Relaxed structures from a DFT study of a Ga vacancy near the interface of Al2O3 on As-terminated In0.5Ga0.5As(001)

They can include metastable forms and reference structures, such as a clean host or a free molecule. Learned potentials proposed many of the starting structures, and made any amorphous part.

A periodic cell (Al116As112Ga47H8In48O162, charge -2, net moment 1 μB), relaxed in HSE06:
493
Lattice="11.849 11.7451 0 -11.849 11.7451 0 -0.5169 -0.4714 31.2563" pbc="T T T"
As 4.153 4.731 0.196
As -10.921 12.48 0.221
As 0.934 12.474 0.224
As -3.915 13.806 0.24
As 7.935 13.81 0.237
As 4.143 16.444 0.188
As -3.736 7.737 0.275
As -3.733 19.474 0.271
As -1.196 4.843 0.393
H 5.261 5.757 0.377
As -1.215 16.559 0.39
H 5.239 17.482 0.382
As 0.668 6.513 0.501
As 0.65 18.227 0.495
As -8.399 9.344 0.626
As 3.468 9.355 0.633
As 9.6 9.68 0.647
As -2.261 9.691 0.664
In -0.045 2.76 1.568
In -6.079 8.716 1.561
In 5.79 8.72 1.57
Ga -9.203 11.463 1.624
Ga 2.658 11.473 1.617
In -0.066 14.485 1.571
In -6.145 14.68 1.691
In 5.731 14.684 1.685
Ga -3.348 11.743 1.776
Ga 8.542 11.741 1.773
Ga 2.631 5.729 1.907
Ga -2.846 5.928 1.87
In -0.167 8.607 1.905
Ga 2.613 17.438 1.89
Ga -2.855 17.657 1.873
In -0.158 20.345 1.892
As -7.769 13.077 3.009
As 4.124 13.053 3.019
As -4.466 4.408 3.122
As -1.782 13.13 3.127
As 10.101 13.131 3.115
As -4.481 16.143 3.121
As 4.196 7.195 3.191
As -4.643 10.177 3.229
As 7.262 10.163 3.217
As 4.175 18.914 3.165
As 1.424 4.125 3.285
As 1.391 10.132 3.308
As 1.406 15.843 3.293
As 1.365 21.875 3.303
As -1.724 7.284 3.528
As -1.712 19.014 3.511
In 5.673 11.663 4.649
Ga -3.192 14.558 4.621
Ga 8.714 14.575 4.598
In 5.707 5.705 4.717
Ga 2.802 8.634 4.695
In -0.272 11.611 4.677
In -6.249 11.695 4.664
In 11.663 11.707 4.73
Ga -9.09 14.431 4.739
Ga 2.849 14.462 4.689
In 5.712 17.468 4.696
Ga 2.772 20.359 4.665
In -0.132 5.631 4.774
Ga -3.226 8.752 4.786
Ga 8.685 8.756 4.801
In -0.132 17.381 4.785
As -7.785 10.137 6.113
As 4.138 10.155 6.149
As 1.414 13.027 6.135
As -4.585 13.121 6.121
As 7.343 13.089 6.088
As -1.782 4.199 6.187
As 4.174 4.185 6.169
As -4.594 7.234 6.189
As 1.449 7.17 6.177
As -1.825 10.186 6.214
As 10.104 10.181 6.206
As -10.219 12.845 6.22
As 4.179 15.944 6.168
As -1.831 15.972 6.168
As 1.428 18.917 6.182
As -4.554 18.964 6.166
In -0.038 2.664 7.516
Ga -3.163 5.737 7.61
Ga 2.799 5.672 7.614
In -0.19 8.651 7.609
In 5.732 8.697 7.649
Ga 2.765 11.581 7.643
Ga 8.728 11.645 7.613
Ga -3.223 11.652 7.618
In -0.183 14.517 7.605
In 5.782 14.507 7.641
Ga -3.171 17.499 7.633
Ga 2.798 17.452 7.609
In -6.195 8.73 7.675
In -0.095 20.47 7.717
In -6.177 14.471 7.768
As -10.208 10.208 8.955
As -7.864 12.936 8.996
As 1.429 4.221 9.072
As -4.503 4.265 9.106
As -1.805 7.206 9.095
As 4.141 7.177 9.071
As 1.401 10.113 9.107
As -4.567 10.2 9.118
As 7.354 10.171 9.086
As -1.802 13.078 9.074
As 4.156 13.051 9.107
As 10.144 13.058 9.06
As -4.525 16.026 9.1
As 1.403 16.003 9.074
As 4.112 18.918 9.103
As -1.784 18.964 9.082
In -11.907 11.516 10.448
Ga -3.072 2.788 10.505
In -0.204 5.674 10.508
In -0.206 11.609 10.541
Ga -8.958 14.505 10.51
Ga 2.779 14.549 10.543
Ga -3.141 14.566 10.545
In -0.225 17.455 10.547
Ga 2.675 20.395 10.529
In 5.712 5.733 10.579
Ga 2.775 8.608 10.552
Ga -3.18 8.716 10.552
Ga 8.721 8.707 10.572
In 5.772 11.6 10.592
In -6.189 11.717 10.555
In 5.708 17.472 10.56
As -1.752 4.206 12.047
As 1.362 7.148 12.003
As -4.552 7.216 12.01
As -7.669 10.05 11.973
As 4.187 10.056 11.997
As -1.778 10.165 12.047
As 10.13 10.182 12.016
As -10.443 13.114 11.962
As -4.492 13.131 12.028
As 1.378 13.115 11.995
As 7.389 13.133 12.009
As 1.367 18.881 12.033
As -4.54 18.972 12.013
As 4.134 4.264 12.08
As -1.767 15.958 12.059
As 4.134 15.988 12.065
Ga -9.05 11.585 13.292
Ga 2.794 11.589 13.316
Ga -3.185 5.705 13.396
Ga -3.191 17.458 13.416
Ga 2.684 5.676 13.505
In -0.185 8.649 13.485
Ga -3.096 11.726 13.49
Ga 8.794 11.712 13.468
In -6.052 14.586 13.544
In 5.808 14.571 13.529
Ga 2.677 17.405 13.513
In -0.181 20.396 13.494
In -0.134 2.763 13.567
In 5.757 8.64 13.588
In -6.115 8.656 13.564
In -0.165 14.535 13.601
As -10.413 10.237 14.823
As 1.424 10.237 14.824
As -7.703 12.995 14.796
As 4.153 12.997 14.799
As -1.87 7.141 14.867
As -4.444 10.254 14.893
As 7.425 10.26 14.885
As -1.87 18.893 14.877
As 4.021 18.87 14.949
As -4.534 4.407 15.047
As 4.013 7.141 14.957
As -1.694 1.338 15.135
As 1.39 4.232 15.143
As -4.538 16.159 15.064
As -1.711 13.083 15.151
As 1.392 15.97 15.164
Ga -3.06 8.774 16.307
Ga 8.793 8.777 16.317
Ga -8.998 8.86 16.296
Ga 2.849 8.872 16.306
Ga -3.132 2.926 16.445
In -6.221 11.54 16.359
In 5.648 11.54 16.354
Ga -9.056 14.266 16.421
Ga 2.79 14.256 16.433
In -0.315 5.784 16.468
Ga -3.143 14.677 16.463
In -0.318 17.535 16.479
In 5.522 5.725 16.572
In -11.921 11.506 16.602
In -0.083 11.511 16.611
In 5.527 17.461 16.566
As -5.268 7.974 17.517
As 0.738 7.982 17.503
As 6.578 7.983 17.519
As 0.74 19.729 17.51
H -3.418 12.075 17.735
H 8.442 12.076 17.73
As -9.719 12.318 17.795
As 2.129 12.304 17.797
As -4.527 13.109 17.757
As 7.334 13.112 17.751
As -7.272 15.26 17.777
As 4.579 15.25 17.782
As -1.205 9.466 17.919
As -7.151 9.601 17.879
As 4.702 9.617 17.881
As -1.2 21.216 17.926
As -1.854 4.518 18.249
As -1.856 16.263 18.254
H 1.049 7.677 18.954
H 1.049 19.42 18.961
Al 3.009 3.96 19.445
Al 3.008 15.708 19.444
O -2.246 11.516 19.749
O 1.411 4.671 19.761
O -4.962 5.905 19.835
O 9.6 11.518 19.75
O 1.41 16.418 19.759
O -4.962 17.651 19.835
Al -0.166 3.756 19.865
Al -4.928 7.849 19.906
Al 6.92 7.849 19.909
Al -0.166 15.502 19.867
O -0.004 1.969 19.973
Al -3.206 5.718 19.975
O -0.004 13.714 19.97
Al -3.207 17.463 19.978
Al -10.28 12.802 20.083
Al 1.569 12.802 20.083
O -4.902 9.618 20.199
O 6.946 9.617 20.202
Al -4.38 13.491 20.176
Al 7.473 13.491 20.172
O -7.333 12.112 20.324
O 4.514 12.116 20.322
O -3.07 7.492 20.404
O -3.071 19.237 20.405
Al -1.447 1.06 20.505
O -2.715 2.342 20.527
Al -3.519 10.681 20.516
Al 8.328 10.681 20.518
Al -1.447 12.806 20.505
O -2.717 14.087 20.529
O 3.825 5.173 20.567
Al -6.232 10.824 20.597
Al 5.614 10.825 20.591
O 3.825 16.92 20.565
Al -7.34 13.729 20.747
Al 4.512 13.734 20.736
O -9.104 14.256 20.675
O 2.744 14.258 20.675
O -5.736 14.546 20.711
O 6.119 14.548 20.706
Al -6.367 5.754 20.878
Al 5.481 5.753 20.878
O -4.73 11.918 20.934
O 7.116 11.919 20.929
Al 2.136 5.848 21.047
Al 2.135 17.594 21.047
O -6.393 7.518 21.091
O 5.455 7.518 21.091
O -10.726 11.631 21.288
O 1.123 11.633 21.287
O 2.637 7.529 21.406
O 2.636 19.274 21.408
O -0.696 3.872 21.595
O -3.098 4.966 21.607
O 0.397 6.392 21.605
O -0.696 15.614 21.597
O -3.099 16.711 21.608
O 0.396 18.136 21.605
Al -2.012 8.259 21.662
Al -2.013 20.004 21.663
O -0.311 8.893 21.848
O -2.714 9.889 21.88
O 9.135 9.889 21.88
O -0.312 20.636 21.851
Al -2.508 3.33 22.019
Al -7.702 8.327 22.006
Al 4.146 8.327 22.006
O -7.115 10.044 22.007
O 4.732 10.045 22.004
Al -2.509 15.074 22.02
O -1.351 0.751 22.285
O -1.35 12.496 22.284
O -5.6 5.132 22.406
Al 1.084 7.86 22.384
Al 0.639 10.406 22.37
O -5.601 16.877 22.407
Al 1.083 19.602 22.388
Al 0.639 22.15 22.371
O 1.998 4.77 22.503
O -7.422 14.41 22.494
O 4.43 14.411 22.487
Al -5.66 15.076 22.461
Al 6.191 15.075 22.457
O 1.998 16.514 22.5
Al 0.2 4.989 22.632
Al 0.201 16.733 22.632
Al 2.72 3.197 22.711
O -4.045 14.305 22.658
O 7.806 14.304 22.657
Al 2.721 14.939 22.7
Al -3.918 5.899 22.92
Al -3.92 17.643 22.921
O -2.578 7.178 22.986
O -9.926 9.403 23.031
O 1.925 9.406 23.028
O -2.581 18.922 22.987
Al -2.117 10.865 23.223
Al 9.732 10.865 23.223
Al -0.425 1.855 23.327
O 1.247 2.437 23.294
Al -0.425 13.602 23.326
O 1.248 14.182 23.29
Al -7.053 10.985 23.571
Al 4.795 10.986 23.568
O -1.735 3.008 23.674
O -7.744 7.729 23.712
O 4.104 7.731 23.712
O -1.738 14.752 23.676
O -0.446 10.735 23.823
O -5.954 12.498 23.756
O 5.895 12.497 23.754
O -0.446 22.478 23.824
O -3.381 11.777 24.02
O 8.467 11.775 24.018
Al -4.377 13.237 24.025
Al 7.472 13.237 24.023
O 1.241 7.305 24.08
O -8.307 12.265 24.11
O 3.542 12.266 24.106
O 1.242 19.043 24.083
O -4.763 7.048 24.237
O -4.764 18.791 24.242
O -0.398 5.178 24.317
O -5.727 14.903 24.313
O 6.124 14.902 24.31
O -0.399 16.921 24.316
O -3.525 4.861 24.385
O -5.721 10.011 24.365
O 6.126 10.01 24.362
Al -7.211 13.694 24.431
Al 4.639 13.694 24.427
O -3.527 16.605 24.386
O -2.808 9.444 24.518
O 9.04 9.442 24.52
O 3.227 3.299 24.603
Al -3.048 7.723 24.622
Al -9.268 8.573 24.554
Al 2.58 8.576 24.553
O 3.23 15.043 24.597
Al -3.048 19.466 24.624
Al -6.462 7.183 24.779
Al 5.385 7.183 24.781
O -8.084 9.974 24.841
O 3.764 9.976 24.839
Al -1.882 4.294 24.9
Al -1.883 16.038 24.901
O -0.007 1.399 24.994
Al -4.144 10.453 24.953
Al 7.704 10.452 24.951
O -0.004 13.148 24.993
Al -5.169 4.641 25.093
Al -5.171 16.388 25.096
Al 1.542 2.394 25.194
Al 1.545 14.143 25.188
O 5.105 5.479 25.256
Al 0.822 6.098 25.315
O 5.109 17.223 25.252
Al 0.826 17.832 25.317
Al -11.972 11.468 25.398
Al -0.122 11.472 25.397
Al -8.822 11.454 25.663
Al 3.026 11.456 25.661
Al 3.592 4.612 25.8
O -3.954 13.417 25.815
O 7.897 13.417 25.812
Al 3.595 16.356 25.795
O 2.477 5.904 25.934
O -10.487 10.745 25.931
O 1.361 10.747 25.931
O 2.484 17.652 25.934
O -2.273 6.991 25.955
Al -6.533 9.846 25.984
Al 5.314 9.847 25.982
O -2.27 18.733 25.954
O 0.995 3.683 26.228
O 1 15.437 26.22
O -6.525 8.089 26.308
O 5.321 8.091 26.308
O 2.231 8.44 26.308
O -9.381 13.051 26.272
O 2.467 13.054 26.268
O -6.909 13.73 26.256
O 4.941 13.729 26.252
O 2.232 20.186 26.308
O -1.986 3.456 26.449
O -1.985 15.201 26.45
O -1.514 11.808 26.483
O 10.335 11.805 26.484
Al -2.329 1.673 26.612
O -4.742 10.244 26.587
O 7.105 10.245 26.585
Al -2.331 13.421 26.613
O -5.031 15.853 26.744
O 6.82 15.853 26.742
Al -5.297 14.092 26.762
Al 6.553 14.091 26.757
O 0.302 6.72 26.894
O -7.428 11.115 26.864
O 4.418 11.115 26.864
O 0.305 18.458 26.896
Al -1.256 7.554 27.242
Al -1.253 19.296 27.241
O -0.7 9.256 27.262
Al 1.142 9.559 27.336
O -0.7 20.999 27.262
Al 1.143 21.304 27.337
O 3.505 3.86 27.445
O 3.506 15.602 27.44
Al 2.146 6.987 27.469
Al -8.351 13.785 27.532
Al 3.501 13.784 27.527
Al 2.151 18.733 27.467
Al 1.115 3.662 27.965
Al -6.641 7.619 28.044
Al 5.204 7.619 28.044
Al -1.217 10.83 27.985
Al 10.633 10.828 27.988
Al 1.118 15.408 27.959
O 3.832 6.529 28.242
Al 7.692 10.018 28.248
O 3.837 18.273 28.242
Al -2.154 3.712 28.313
Al -5.089 4.855 28.34
Al -4.156 10.019 28.251
Al -2.153 15.458 28.316
Al -5.091 16.6 28.342
O -2.475 1.939 28.376
O -5.258 6.588 28.423
O 6.587 6.587 28.421
O -3.441 8.468 28.381
O 8.405 8.466 28.376
O -11.375 11.126 28.367
O 0.472 11.129 28.368
O -2.473 13.685 28.377
O -4.95 13.773 28.423
O 6.897 13.772 28.418
O 1.856 2.131 28.605
O 1.785 8.454 28.647
Al -7.095 11.223 28.63
Al 4.754 11.223 28.63
O 1.855 13.876 28.601
O 1.786 20.196 28.645
O -0.488 4.102 28.669
O 1.682 5.296 28.693
O -2.8 11.121 28.7
O 9.048 11.121 28.699
O -0.485 15.849 28.664
O -3.384 16.666 28.749
O 1.688 17.039 28.689
O -3.384 4.919 28.751
O -1.503 6.756 28.827
O -7.14 9.161 28.767
O 4.707 9.162 28.769
O -1.5 18.501 28.826
O -7.391 13.085 28.889
O 4.457 13.086 28.886
Al 3.615 4.894 28.971
O -5.301 11.173 28.996
O 6.548 11.173 28.994
Al 3.619 16.636 28.966
Al -3.404 6.865 29.107
Al -3.405 18.61 29.104
O -8.865 11.041 29.17
O 2.983 11.043 29.172
Al -3.858 12.552 29.206
Al 7.988 12.551 29.203
O -6.422 15.843 29.201
O 5.427 15.846 29.197
Al -10.292 12.204 29.35
Al 1.557 12.206 29.346
Al -0.081 17.471 29.346
Al -0.091 5.725 29.358
Al -8.781 9.28 29.579
Al 3.067 9.283 29.581
Al -6.181 14.104 29.698
Al 5.668 14.105 29.696
H -2.369 9.451 30.491
H -2.358 21.172 30.472

A periodic cell (Al116As112Ga47H8In48O162, charge -3), relaxed in HSE06:
493
Lattice="11.849 11.7451 0 -11.849 11.7451 0 -0.5169 -0.4714 31.2563" pbc="T T T"
As 4.159 4.71 0.193
As -10.918 12.471 0.22
As 0.94 12.477 0.227
As -3.914 13.806 0.242
As 7.939 13.806 0.236
As 4.14 16.434 0.183
As -3.723 7.737 0.262
As -3.722 19.475 0.276
As -1.184 4.834 0.383
H 5.274 5.728 0.377
As -1.204 16.562 0.395
H 5.239 17.468 0.371
As 0.679 6.507 0.498
As 0.659 18.234 0.508
As -8.392 9.349 0.627
As 3.476 9.356 0.634
As -2.244 9.688 0.646
As 9.615 9.677 0.656
In -0.038 2.752 1.569
In -6.073 8.71 1.566
In 5.796 8.718 1.577
Ga -9.203 11.466 1.645
Ga 2.664 11.473 1.621
In -0.056 14.489 1.579
In -6.151 14.644 1.723
In 5.734 14.681 1.687
Ga -3.333 11.737 1.774
Ga 8.554 11.737 1.776
Ga 2.639 5.715 1.904
Ga -2.836 5.924 1.856
In -0.16 8.602 1.901
Ga 2.628 17.445 1.901
Ga -2.849 17.653 1.879
In -0.136 20.355 1.92
As -7.75 13.033 3.046
As 4.126 13.053 3.022
As -4.457 4.404 3.112
As -1.773 13.13 3.125
As 10.112 13.122 3.119
As -4.477 16.133 3.121
As 4.202 7.186 3.189
As -4.622 10.173 3.21
As 7.269 10.161 3.219
As 4.186 18.92 3.163
As 1.438 4.111 3.283
As 1.396 10.128 3.306
As 1.412 15.851 3.299
As 1.4 21.867 3.333
As -1.71 7.273 3.518
As -1.706 19.013 3.516
Ga -3.194 14.543 4.63
Ga 8.719 14.573 4.59
In 5.71 5.693 4.72
Ga 2.805 8.627 4.693
In -6.286 11.552 4.72
In -0.268 11.607 4.678
In 5.678 11.662 4.65
In 11.685 11.707 4.739
Ga 2.854 14.47 4.696
In 5.726 17.474 4.687
Ga 2.905 20.425 4.728
In -0.123 5.618 4.766
Ga -3.219 8.74 4.768
Ga 8.692 8.754 4.809
Ga -9.096 14.404 4.75
In -0.113 17.398 4.803
As 4.14 10.152 6.147
As 1.417 13.027 6.134
As -4.595 13.084 6.093
As 7.345 13.091 6.087
As -1.798 4.213 6.18
As 4.172 4.176 6.169
As -4.585 7.235 6.183
As 1.451 7.163 6.175
As -1.826 10.182 6.207
As 10.109 10.184 6.208
As -1.825 15.974 6.164
As 4.181 15.958 6.167
As 1.46 18.943 6.169
As -4.552 18.958 6.166
As -7.938 10.287 6.267
As -10.246 12.865 6.262
In -0.069 2.686 7.495
In -6.24 8.783 7.538
Ga -3.172 5.748 7.595
Ga 2.797 5.662 7.616
In -0.193 8.648 7.6
In 5.734 8.691 7.649
Ga 2.767 11.581 7.641
Ga 8.732 11.65 7.615
Ga -3.232 11.65 7.615
In -0.181 14.519 7.605
In 5.783 14.517 7.634
Ga -3.166 17.493 7.637
Ga 2.798 17.475 7.615
In -6.17 14.443 7.745
In -0.075 20.477 7.714
As -10.234 10.242 8.98
As -7.871 12.934 8.994
As 1.416 4.22 9.071
As -4.508 4.277 9.104
As -1.807 7.206 9.091
As 4.139 7.173 9.07
As 1.401 10.11 9.104
As -4.582 10.173 9.081
As 7.353 10.171 9.086
As -1.801 13.075 9.069
As 4.158 13.055 9.104
As 10.134 13.07 9.067
As -4.53 16.013 9.09
As 1.406 16.006 9.072
As -1.779 18.969 9.076
As 4.131 18.953 9.073
Ga -3.084 2.793 10.501
In -0.207 5.678 10.505
Ga 2.774 8.606 10.55
Ga -3.191 8.722 10.531
In -11.94 11.507 10.464
In -0.207 11.608 10.536
In -6.183 11.697 10.526
Ga -8.969 14.501 10.503
Ga -3.142 14.561 10.539
Ga 2.778 14.553 10.54
In -0.226 17.457 10.542
In 5.694 17.494 10.538
Ga 2.672 20.403 10.507
In 5.709 5.72 10.571
Ga 8.718 8.703 10.57
In 5.77 11.601 10.589
As -1.758 4.209 12.046
As 1.359 7.149 12.006
As -4.555 7.219 12.002
As -7.675 10.054 11.966
As 4.184 10.057 11.996
As -1.783 10.163 12.04
As 10.105 10.182 12.034
As -10.457 13.115 11.963
As -4.497 13.122 12.017
As 1.378 13.114 11.993
As 7.38 13.137 12.013
As 1.369 18.884 12.028
As -4.546 18.965 12.009
As 4.126 4.261 12.079
As -1.77 15.958 12.055
As 4.132 15.999 12.059
Ga -9.056 11.588 13.283
Ga 2.791 11.589 13.316
Ga -3.191 5.709 13.389
Ga -3.195 17.455 13.413
Ga 2.681 5.675 13.505
In -0.191 8.652 13.481
Ga -3.098 11.725 13.481
Ga 8.776 11.713 13.476
In -6.056 14.579 13.531
In 5.798 14.577 13.524
Ga 2.67 17.406 13.508
In -0.184 20.395 13.486
In -0.139 2.766 13.565
In 5.753 8.636 13.584
In -6.119 8.659 13.551
In -0.167 14.535 13.595
As -10.417 10.237 14.82
As 1.422 10.236 14.826
As -7.708 12.995 14.794
As 4.148 13 14.801
As -1.875 7.142 14.866
As -4.445 10.252 14.889
As 7.412 10.258 14.893
As -1.874 18.892 14.876
As 4.017 18.873 14.945
As -4.539 4.41 15.046
As 4.009 7.14 14.961
As -1.701 1.339 15.137
As 1.386 4.232 15.146
As -1.712 13.081 15.148
As -4.542 16.152 15.06
As 1.389 15.969 15.163
Ga -3.063 8.776 16.305
Ga 8.79 8.775 16.316
Ga -9.002 8.861 16.293
Ga 2.844 8.87 16.311
Ga -3.141 2.925 16.44
In -6.222 11.537 16.351
In 5.636 11.538 16.359
Ga -9.06 14.264 16.42
Ga 2.785 14.257 16.434
In -0.32 5.785 16.466
Ga -3.145 14.673 16.456
In -0.322 17.534 16.476
In 5.523 5.721 16.571
In -11.926 11.505 16.598
In -0.085 11.511 16.609
In 5.522 17.464 16.561
As -5.273 7.975 17.518
As 0.731 7.982 17.508
As 6.573 7.979 17.523
As 0.736 19.727 17.51
H -3.418 12.071 17.733
H 8.435 12.076 17.73
As -9.724 12.317 17.796
As 2.125 12.305 17.802
As -4.527 13.106 17.754
As 7.327 13.112 17.751
As -7.274 15.254 17.782
As 4.576 15.252 17.782
As -1.21 9.468 17.92
As -7.153 9.604 17.881
As 4.697 9.613 17.891
As -1.204 21.215 17.926
As -1.858 4.519 18.25
As -1.857 16.262 18.257
H 1.041 7.674 18.959
H 1.044 19.416 18.961
Al 3.005 3.961 19.444
Al 3.007 15.707 19.444
O 1.408 4.672 19.762
O -4.963 5.904 19.837
O -2.249 11.518 19.753
O 9.597 11.519 19.752
O 1.409 16.416 19.762
O -4.962 17.648 19.839
Al -0.17 3.758 19.864
Al -4.93 7.848 19.906
Al 6.92 7.846 19.91
Al -0.169 15.502 19.869
O -0.007 1.971 19.974
Al -3.207 5.717 19.976
O -0.005 13.714 19.977
Al -3.206 17.461 19.98
Al -10.283 12.803 20.083
Al 1.567 12.8 20.088
O -4.902 9.617 20.201
O 6.946 9.614 20.206
Al -4.377 13.489 20.172
Al 7.47 13.49 20.171
O -7.334 12.116 20.324
O 4.508 12.113 20.328
O -3.072 7.492 20.405
O -3.072 19.236 20.408
Al -1.449 1.061 20.506
O -2.718 2.342 20.53
Al -3.521 10.68 20.518
Al 8.325 10.68 20.519
Al -1.448 12.806 20.508
O -2.717 14.087 20.533
O 3.824 5.173 20.568
Al -6.235 10.824 20.591
Al 5.609 10.82 20.588
O 3.824 16.919 20.567
Al -7.338 13.735 20.737
Al 4.51 13.732 20.741
O -9.107 14.258 20.68
O 2.742 14.258 20.68
O -5.73 14.547 20.71
O 6.116 14.546 20.709
Al -6.369 5.753 20.879
Al 5.48 5.75 20.88
O -4.733 11.917 20.933
O 7.112 11.917 20.927
Al 2.135 5.847 21.048
Al 2.134 17.594 21.047
O -6.394 7.517 21.092
O 5.455 7.514 21.094
O -10.728 11.633 21.288
O 1.122 11.631 21.293
O 2.636 7.528 21.408
O 2.635 19.275 21.405
O -0.698 3.871 21.596
O -3.1 4.965 21.608
O 0.397 6.391 21.606
O -0.697 15.616 21.599
O -3.099 16.71 21.613
O 0.396 18.137 21.607
Al -2.014 8.258 21.662
Al -2.013 20.004 21.664
O -0.312 20.638 21.85
O -0.312 8.89 21.851
O -2.714 9.889 21.881
O 9.134 9.889 21.881
Al -2.509 3.33 22.021
Al -7.704 8.328 22.005
Al 4.146 8.325 22.008
O -7.116 10.045 22.005
O 4.732 10.042 22.006
Al -2.509 15.075 22.024
O -1.351 0.751 22.286
O -1.351 12.495 22.288
O -5.602 5.131 22.406
Al 1.084 7.857 22.388
Al -11.21 10.408 22.371
Al 0.638 10.403 22.374
O -5.601 16.875 22.409
Al 1.083 19.606 22.383
O 1.998 4.768 22.502
O -7.419 14.41 22.489
O 4.429 14.411 22.49
Al -5.658 15.073 22.46
Al 6.19 15.074 22.459
O 1.999 16.515 22.502
Al 0.2 4.987 22.633
Al 0.201 16.733 22.635
Al 2.721 3.193 22.701
O -4.043 14.304 22.663
O 7.805 14.304 22.659
Al 2.719 14.939 22.7
Al -3.921 5.898 22.921
Al -3.92 17.644 22.925
O -2.581 7.177 22.986
O -9.923 9.407 23.026
O 1.924 9.403 23.032
O -2.577 18.923 22.989
Al -2.118 10.865 23.225
Al 9.732 10.864 23.225
Al -0.425 1.856 23.328
O 1.248 2.437 23.291
Al -0.425 13.6 23.329
O 1.246 14.184 23.291
Al -7.054 10.986 23.57
Al 4.796 10.984 23.569
O -1.736 3.007 23.676
O -7.746 7.73 23.71
O 4.105 7.726 23.713
O -1.735 14.752 23.68
O -0.448 10.73 23.826
O -5.954 12.496 23.759
O 5.894 12.497 23.754
O -0.445 22.48 23.825
O -3.382 11.776 24.022
O 8.467 11.776 24.019
Al -4.379 13.238 24.03
Al 7.47 13.238 24.026
O 1.244 7.298 24.082
O -8.308 12.266 24.108
O 3.542 12.263 24.108
O 1.24 19.052 24.079
O -4.765 7.045 24.238
O -4.762 18.794 24.238
O -0.399 5.176 24.317
O -5.725 14.899 24.313
O 6.123 14.901 24.311
O -0.398 16.923 24.319
O -3.527 4.86 24.385
O -5.722 10.009 24.363
O 6.128 10.011 24.363
Al -7.211 13.694 24.432
Al 4.637 13.693 24.43
O -3.526 16.605 24.39
O -2.81 9.442 24.519
O 9.042 9.444 24.518
O 3.23 3.297 24.6
Al -3.049 7.721 24.623
Al -9.269 8.577 24.554
Al 2.581 8.571 24.557
O 3.228 15.04 24.6
Al -3.046 19.468 24.625
Al -6.465 7.181 24.779
Al 5.388 7.179 24.781
O -8.084 9.975 24.839
O 3.766 9.972 24.84
Al -1.883 4.294 24.903
Al -1.881 16.038 24.906
O -0.003 1.4 24.994
Al -4.146 10.451 24.953
Al 7.706 10.453 24.953
O 0 13.14 24.991
Al -5.172 4.641 25.095
Al -5.168 16.38 25.1
Al 1.546 2.395 25.19
Al 1.546 14.138 25.191
O 5.11 5.475 25.256
Al 0.826 6.089 25.316
O 5.104 17.222 25.252
Al 0.821 17.848 25.314
Al -11.97 11.47 25.4
Al -0.121 11.466 25.401
Al -8.821 11.455 25.663
Al 3.028 11.452 25.663
Al 3.595 4.609 25.801
O -3.955 13.414 25.82
O 7.895 13.416 25.814
Al 3.59 16.355 25.797
O 2.483 5.904 25.933
O -10.485 10.743 25.927
O 1.364 10.742 25.931
O 2.475 17.648 25.931
O -2.269 6.986 25.95
Al -6.533 9.845 25.984
Al 5.317 9.844 25.983
O -2.271 18.734 25.956
O 1 3.689 26.22
O 0.996 15.424 26.226
O -6.527 8.088 26.305
O 5.325 8.087 26.308
O 2.234 8.437 26.311
O 2.47 13.048 26.27
O -9.38 13.052 26.27
O -6.909 13.732 26.257
O 4.941 13.729 26.253
O 2.233 20.183 26.307
O -1.986 3.455 26.45
O -1.513 11.807 26.485
O 10.335 11.807 26.484
O -1.986 15.199 26.454
Al -2.332 1.675 26.616
O -4.743 10.242 26.585
O 7.109 10.239 26.586
Al -2.333 13.418 26.62
O -5.028 15.848 26.748
O 6.819 15.852 26.742
Al -5.298 14.087 26.771
Al 6.551 14.091 26.762
O 0.303 6.719 26.889
O -7.426 11.117 26.861
O 4.423 11.113 26.863
O 0.3 18.468 26.89
Al -1.256 7.552 27.24
Al -1.258 19.299 27.248
O -0.698 9.254 27.26
Al 1.145 9.555 27.338
O -0.7 21.001 27.262
Al 1.144 21.303 27.337
O 3.502 3.858 27.446
O 3.504 15.602 27.441
Al 2.146 6.979 27.475
Al -8.351 13.783 27.536
Al 3.499 13.782 27.532
Al 2.144 18.727 27.472
Al 1.122 3.666 27.961
Al -6.645 7.617 28.043
Al 5.206 7.616 28.045
Al -1.216 10.827 27.988
Al 10.635 10.831 27.989
Al 1.117 15.407 27.963
O 3.837 6.525 28.242
Al -4.154 10.014 28.249
Al 7.697 10.014 28.25
O 3.835 18.269 28.238
Al -2.15 3.711 28.32
Al -5.087 4.858 28.339
Al -2.151 15.454 28.325
Al -5.087 16.599 28.345
O -2.473 1.939 28.378
O -5.259 6.59 28.418
O 6.591 6.587 28.423
O -3.433 8.464 28.366
O 8.416 8.462 28.372
O -11.373 11.13 28.36
O 0.473 11.127 28.368
O -2.472 13.682 28.382
O -4.951 13.768 28.43
O 6.898 13.769 28.42
O 1.857 2.132 28.602
O 1.787 8.451 28.65
Al -7.095 11.219 28.631
Al 4.756 11.221 28.63
O 1.857 13.874 28.603
O 1.785 20.196 28.645
O -0.482 4.102 28.662
O -3.382 4.92 28.746
O 1.683 5.303 28.686
O -2.8 11.118 28.7
O 9.049 11.12 28.698
O -0.484 15.845 28.671
O 1.682 17.044 28.686
O -1.498 6.754 28.824
O -7.143 9.161 28.761
O 4.708 9.159 28.766
O -3.382 16.664 28.753
O -1.497 18.497 28.831
O -7.389 13.083 28.889
O 4.461 13.084 28.886
Al 3.623 4.891 28.976
O -5.301 11.166 28.995
O 6.549 11.166 28.993
Al 3.622 16.634 28.969
Al -3.399 6.866 29.109
Al -3.4 18.609 29.114
O -8.866 11.04 29.163
O 2.985 11.04 29.168
Al -3.86 12.546 29.216
Al 7.988 12.548 29.208
O -6.42 15.842 29.197
O 5.429 15.845 29.193
Al 1.559 12.204 29.349
Al -0.089 5.722 29.36
Al -10.292 12.204 29.353
Al -0.085 17.465 29.367
Al -8.783 9.28 29.583
Al 3.069 9.281 29.582
Al -6.182 14.102 29.709
Al 5.67 14.105 29.701
H -2.334 9.427 30.473
H -2.342 21.171 30.481
